Calculated properties

Calculations on interstitial H (charge +1) in a-Ga-Zn-O (cation ratio Ga:Zn = 1:2) with r²SCAN (remark: not checked against measurements; a learned potential made the glass; without the cell's charged background, about 0.2 eV higher per unit of positive charge; with the core hole its sign may differ; most sites include a lasting rearrangement of the glass) yield an initial-state O 1s binding-energy shift (averaged over the O other than a hydroxyl's within 4 Å of the defect, relative to the same atoms without it, mean over 8 sites) of 0.09 eV, an initial-state O 1s binding-energy shift (averaged over the O other than a hydroxyl's within 4 Å of the defect, relative to the same atoms without it, lowest of 8 sites) of 0.00 eV and an initial-state O 1s binding-energy shift (averaged over the O other than a hydroxyl's within 4 Å of the defect, relative to the same atoms without it, highest of 8 sites) of 0.14 eV.
Calculations on IM2 along the aqueous-phase pathway for Si–N bond breaking by the HF2⁻ anion in the Si(NH2)3-NH2 cluster model of silicon nitride (3 further explicit waters, etchant at 1 mol/L, associative path; at this point: adduct) with B3LYP-D4/C-PCM yield a Si-N distance (bond to the leaving group) of 2.014 Å, a Si-F distance (new bond) of 1.725 Å and an angle between the new bond and the bond to the leaving group of 179 degrees.
With r2SCAN+rVV10, we obtain for Ir(111) + 15.7 H/nm² (adsorbed on the bare surface) (0.76 nm² surface cell) a mean Bader charge before the modification (surface Ir bonded to 2 H of the added atoms) of -0.07 e, a mean Bader charge after the modification (surface Ir bonded to 2 H of the added atoms) of 0.06 e, a mean length of the intact back bonds to Ir before the modification (surface Ir bonded to 2 H of the added atoms) of 2.699 Å and a mean length of the intact back bonds to Ir after the modification (surface Ir bonded to 2 H of the added atoms) of 2.714 Å.
With GGA-PBEsol, we obtain for Cr on Rh's site in Rh in Fm-3m (remark: it may have changed its form; this method missed its lab check) a change in formation energy at a hydrostatic volume change of -1.5% of -59 meV, a change in formation energy at -2% biaxial strain in the (111) plane of -130 meV and a change in formation energy at +2% biaxial strain in the (111) plane of 90 meV.
With r2SCAN+rVV10, we obtain for t-KNbO3(001) (space group P4mm) between TiC(001) electrodes in short circuit (17 cation planes thick, ending in NbO2, rock-salt TiC strained to fit the film, abrupt single-domain model) (remark: this method missed its lab check; the electrode is strained by up to 8.1%; sensitive to the k-mesh; carriers spilled into the film in r2SCAN+rVV10, so barriers and fields reflect a pinned band edge, not the interface; includes any change in the interface's bonding) a change in the electron barrier on polarization switching (pointing away from the electrode minus toward it) of 0.32 eV, a change in the electron barrier on polarization switching (pointing away from the electrode minus toward it, scaled to a thick film) of 0.41 eV and an effective screening length of 0.048 Å.
With dielectric-dependent range-separated hybrid r2SCAN, we obtain for Sn on B's site beside Cl on N's site in free-standing monolayer h-BN a most stable charge with Fermi level in mid gap of 0.00 e, a highest stable charge of 1 e and a lowest stable charge of -1 e.
Calculations on the Al(N(CH3)2)Br fragment adsorbed on the aluminum-terminated (110) surface of Al3Ta with rev-vdW-DF2 (remark: this method missed its lab check) yield a formation energy (against Al(s), HBr(g), CH4(g), NH3(g) and H2(g)) of -1.21 eV.
With GGA-PBEsol, we obtain for randomly placed interstitial H atoms in CoSi2 in Fm-3m (5.8 per 100 lattice sites) a root-mean-square displacement of the atoms from their lattice sites of 0.07 Å, a largest principal strain against the perfect crystal at equal volume (in any cell, uncertain by up to 2 points) of 0.9 %, a mean number of Si neighbors of an interstitial of 4 and a mean number of Co neighbors of an interstitial of 1.
Calculations on WF6 adsorbed on Ru(0001), with a full layer of H in fcc hollows (coverage 0.99 per nm², intact) with r2SCAN+rVV10 yield a deformation energy of the surface of 0.00 eV, a deformation energy of the adsorbate of 0.01 eV, an interaction energy of the deformed adsorbate and surface of -0.38 eV and a nonlocal dispersion term of the adsorption energy of -0.27 eV.
Calculations on B on Si's site next to Ti on Si's site in beta-Si3N4 in P63/m (charge -1, Cs symmetry, local vibrational mode: the 3rd highest of 3, mostly of atoms other than the defect's B, in a phonon gap) with RPBE at r2SCAN's lattice (remark: its lab check passed, but had no case like this; may lie within the host's longitudinal optical band) yield a harmonic wavenumber of 775 cm-1.
Calculations on the MoCl3 + HCl abstraction channel of the gas-phase H + MoCl4 reaction with transition-state theory with Eckart tunneling on r2SCAN-D4//ωB97X-D3(BJ) (remark: not checked against measurements; overstated, as the saddle lies below the reactants) yield a log10 of the rate constant in cm³ molecule⁻¹ s⁻¹ (100 °C, high-pressure limit) of -9.1, a log10 of the rate constant in cm³ molecule⁻¹ s⁻¹ (200 °C, high-pressure limit) of -9.3, a log10 of the rate constant in cm³ molecule⁻¹ s⁻¹ (300 °C, high-pressure limit) of -9.5 and a log10 of the rate constant in cm³ molecule⁻¹ s⁻¹ (400 °C, high-pressure limit) of -9.6.
Calculations on a H interstitial defect (H_i) in wurtzite beryllia (charge -1, atom: Be with 4 O at 1.58 to 1.67 Å, 3.2 Å from the defect) with r²SCAN yield a Bader charge of Be (ground state) of 1.72 e and a change in the Bader charge of Be (from the perfect crystal) of 0.00 e.